| formula | space group | method | remark | result |
|---|---|---|---|---|
| Nb3BiO9 | P21/m | HSE06 | - | optical dielectric constant 5.76; n 2.40; double refraction 0.149; electronic zero-frequency reflectivity R(0) 0.170; electronic contribution to the polarizability 24.5 Å³ per formula unit |
| GaYF6 | Fm-3m | r2SCAN | has imaginary modes | optical dielectric constant 1.97; n 1.40; double refraction 0.000; electronic zero-frequency reflectivity R(0) 0.028; electronic contribution to the polarizability 7.75 Å³ per formula unit; highest infrared-active longitudinal optical mode frequency 634 1/cm |
| V2ScO6 | Cm | HSE06 | - | optical dielectric constant 5.07; n 2.25; double refraction 0.258; electronic zero-frequency reflectivity R(0) 0.148; electronic contribution to the polarizability 13.9 Å³ per formula unit |
| SnSrTeO6 | P312 | HSE06 | - | optical dielectric constant 3.13; n 1.77; double refraction 0.158; electronic zero-frequency reflectivity R(0) 0.077; electronic contribution to the polarizability 13.0 Å³ per formula unit |
| Zr2RuPdBi2 | I-42d | r2SCAN | - | optical dielectric constant 19.2; ionic dielectric constant 8.26; n 4.38; double refraction 0.029; electronic zero-frequency reflectivity R(0) 0.395; electronic contribution to the polarizability 27.4 Å³ per formula unit |
| MgHgTe2 | Pmn21 | r2SCAN and r2SCAN+rVV10 | - | optical dielectric constant 7.84; ionic dielectric constant 4.87; n 2.80; double refraction 0.136; electronic zero-frequency reflectivity R(0) 0.224; electronic contribution to the polarizability 22.6 Å³ per formula unit |
| AlInCaF6 | P312 | r2SCAN | - | optical dielectric constant 2.31; ionic dielectric constant 11.1; n 1.52; double refraction 0.011; electronic zero-frequency reflectivity R(0) 0.043; electronic contribution to the polarizability 11.0 Å³ per formula unit |
| CaPdP2O7 | Imma | HSE06 | - | optical dielectric constant 3.11; n 1.76; double refraction 0.062; electronic zero-frequency reflectivity R(0) 0.076; electronic contribution to the polarizability 13.6 Å³ per formula unit |
| Ga3InO6 | Cm | HSE06 | - | optical dielectric constant 3.66; n 1.91; double refraction 0.058; electronic zero-frequency reflectivity R(0) 0.098; electronic contribution to the polarizability 13.1 Å³ per formula unit |
| Ag2Sc2HfS6 | P-31m | HSE06 | - | optical dielectric constant 7.45; n 2.73; double refraction 0.157; electronic zero-frequency reflectivity R(0) 0.215; electronic contribution to the polarizability 36.8 Å³ per formula unit |
| RbVBr3 | P63/mmc | HSE06 | - | optical dielectric constant 3.23; n 1.80; double refraction 0.094; electronic zero-frequency reflectivity R(0) 0.081; electronic contribution to the polarizability 15.1 Å³ per formula unit |
| CaCr2P2O8 | P-1 | HSE06 | - | optical dielectric constant 2.94; n 1.71; double refraction 0.026; electronic zero-frequency reflectivity R(0) 0.069; electronic contribution to the polarizability 15.0 Å³ per formula unit |